r2SCAN-L run on Ti5Mo3 [Im-3m] finished: density of states within about 0.2 eV of the Fermi level = 1.665 states/eV per atom
DFT (r2SCAN) run on V2MoRu [Fm-3m] finished: density of states within about 0.2 eV of the Fermi level = 0.415 states/eV per atom, Drude plasma energy (mean over directions) = 4.030 eV, resistivity times mean free path, ρλ (mean over directions) = 15.88 10⁻¹⁶ Ω m²
DFT (r2SCAN) run on Ti4RuPd [P4/mmm] (remark: doubtful: the average over energy may be far from the value at the Fermi level itself, and can even change the other way) finished: density of states within about 0.2 eV of the Fermi level = 0.650 states/eV per atom
rVV10 run on C40 NbSi2 [P6222] finished: density of states within about 0.2 eV of the Fermi level = 0.387 states/eV per atom
WC run on VSnO2 [R-3m] finished: density of states within about 0.2 eV of the Fermi level = 1.011 states/eV per atom, mean Fermi velocity = 1.994 10⁵ m/s, spin polarisation near the Fermi level = 89.99 %, largest spin moment on one atom = 1.628 μB
optB88-vdW run on SnPtS2Te2 [P2/m], -1.2% uniaxial strain parallel to [100] finished: density of states within about 0.2 eV of the Fermi level = 0.160 states/eV per atom
DFT (r2SCAN) run on Ta7Al [Cmmm] (remark: doubtful: the average over energy may be far from the value at the Fermi level itself, and can even change the other way) finished: density of states within about 0.2 eV of the Fermi level = 1.121 states/eV per atom
DFT (LDA) run on WRu3Ge4 [R3] finished: density of states within about 0.2 eV of the Fermi level = 0.698 states/eV per atom
DFT-PBEsol run on HfZrPt2Ga4 [Amm2], at 4 GPa finished: density of states within about 0.2 eV of the Fermi level = 0.370 states/eV per atom
DFT (r2SCAN) run on Ag4SnSb [P4/mmm], ε_biax = +1% in the (110) plane finished: density of states within about 0.2 eV of the Fermi level = 0.336 states/eV per atom, energy relative to the unstrained cell = 1.142 meV/atom, mean in-plane stress, positive in tension = 0.822 GPa
HSEsol run on W5Ru3 [Pm], on the lattice of W5Mo3 finished: density of states within about 0.2 eV of the Fermi level = 0.591 states/eV per atom
DFT-PBEsol run on Sc4RhPd3 [P4/mmm] (remark: doubtful) finished: density of states within about 0.2 eV of the Fermi level = 0.594 states/eV per atom
hybrid DFT (HSE06) run on ZrMoSe3Te [P3m1], 1 GPa finished: density of states within about 0.2 eV of the Fermi level = 0.281 states/eV per atom
r2SCAN+D3(BJ) run on hexagonal Sb2Te, +0.8% uniaxial strain parallel to [1-100] finished: density of states within about 0.2 eV of the Fermi level = 0.070 states/eV per atom, energy relative to the unstrained cell = 0.314 meV/atom, uniaxial stress, positive in tension = 0.414 GPa
hybrid DFT (HSE06) run on GeSc2STe3 [R3m], ε_biax = -1% in the (0001) plane finished: density of states within about 0.2 eV of the Fermi level = 0.202 states/eV per atom
DFT (LDA) run on SbTe5 [P2/m], ε_biax = +1% in the (001) plane finished: density of states within about 0.2 eV of the Fermi level = 0.533 states/eV per atom, mean in-plane stress, positive in tension = 0.396 GPa
WC run on L12 PtNi3, ε_biax = -2% in the (110) plane finished: density of states within about 0.2 eV of the Fermi level = 1.639 states/eV per atom, mean Fermi velocity = 2.498 10⁵ m/s, spin polarisation near the Fermi level = -58.00 %, largest spin moment on one atom = 0.678 μB
hybrid DFT (HSE06) run on Mo2B3 [Imm2] finished: density of states within about 0.2 eV of the Fermi level = 0.265 states/eV per atom, shear modulus (Hill average) = 234.1 GPa, Young's modulus (Hill average) = 567.1 GPa, Poisson's ratio (Hill average) = 0.211, longitudinal speed of sound in a polycrystal = 9.040 km/s, transverse speed of sound in a polycrystal = 5.471 km/s
DFT (LDA) run on Sn5Ge2Si3 [Imm2], ε_biax = -2.4% in the (100) plane finished: density of states within about 0.2 eV of the Fermi level = 0.135 states/eV per atom, energy relative to the unstrained cell = 8.660 meV/atom, mean in-plane stress, positive in tension = -2.114 GPa
DFT (r2SCAN) run on Ta2TiMoSi4 [Pmm2] finished: density of states within about 0.2 eV of the Fermi level = 0.420 states/eV per atom
DFT (r2SCAN) run on InGeTe [R-3m], with the lattice vectors of InSnTe finished: density of states within about 0.2 eV of the Fermi level = 0.069 states/eV per atom
DFT (LDA) run on Hf4ZrN4 [I4/m] finished: density of states within about 0.2 eV of the Fermi level = 0.427 states/eV per atom
hybrid DFT (HSE06) run on BaRhSnGe2 [I4mm] finished: density of states within about 0.2 eV of the Fermi level = 0.298 states/eV per atom
DFT (r2SCAN) run on Al4NPSb2 [Pm], with the lattice vectors of Al4NPAs2 finished: density of states within about 0.2 eV of the Fermi level = 0.092 states/eV per atom